Crystal & Symmetry & Theory & F$_{vib}$(50 K) [meV atom⁻¹] & F$_{vib}$(100 K) [meV atom⁻¹] & F$_{vib}$(200 K) [meV atom⁻¹] & F$_{vib}$(298 K) [meV atom⁻¹] & F$_{vib}$(600 K) [meV atom⁻¹] & F$_{vib}$(1000 K) [meV atom⁻¹] \\
\hline
SrVF$_{6}$ & P$\bar{1}$ & r2SCAN+U & 51 & 49 & 34 & 11 & -98 & -299 \\